Ti4Cu3Ni3 [Cmmm], (1+1) SL by GGA-PBEsol → avg. distance from Ni to its 14 NNs 2.728 Å
Nb2NiRu [Pmma], (2+2) SL by r²SCAN → avg. distance from Ni to its 14 NNs 2.869 Å